First-principles data

## Ba7HfSn6O21 in P4/mmm
HSE06 results
magnetic moment per atom: 0.00 μB per atom

## Cu2GaBSe4 in I-4
HSE06 results
magnetic moment per atom: 0.00 μB per atom

## Tl3(BH4)Br2 in Imm2
r2SCAN+rVV10 results
computed minimum direct band gap: 2.76 eV

## Ra3Mg2Hg in P4/mmm
linear response in PBEsol results
electron-phonon coupling parameter λ_el-ph: 0.37

## Ba8RhBi in R-3
r2SCAN results
volume: 55.6 Å^3/atom

## BaGeH in Cmcm
r2SCAN+rVV10, for the best-conducting or the mean polarisation results
photon energy at which the interband ε_2 reaches 1 for the best-conducting or the mean polarization: 0.55 eV
E_pl of the lowest plasmon mode (best-conducting or average polarization): 1.40 eV

## RaNbVN4 in I4mm
r2SCAN results
computed energy band gap: 0.19 eV

## Ca5Y7Cu6Si6 in P-3m1
PBEsol results
lowest zone-center optical phonon frequency: 24 cm^-1
highest Γ-point phonon frequency without LO–TO splitting: 352 cm^-1
vibrational frequency of calcium moving in phase with its own copies: 82 cm^-1

## LiMgPO4 (lithium magnesium phosphate) in I-4
r2SCAN, of the electrons alone, at long wavelengths results
optical refractive index: 1.527
birefringence Δn: 0.014

## Ca2Cu2I in R-3m
PBEsol results
ρ_ph(300 K) along the most conductive axis: 15.54 micro-ohm cm
electrical resistivity anisotropy ratio (max/min): 10.78
phonon-limited electrical resistivity at 77 K from the Ziman formula: 4.24 micro-ohm cm
temperature coefficient of the phonon-limited resistivity at 300 K: 0.35 % per K
Drude transport lifetime τ_tr at T = 300 K: 14.2 fs
plasma frequency (PBEsol): 3.94 eV

## Tl5Cu9Te10 in I-4
r2SCAN results
formation energy per atom: -0.18 eV atom⁻¹

## Pd4As in P-421c
r2SCAN results
computed energy band gap: 0.00 eV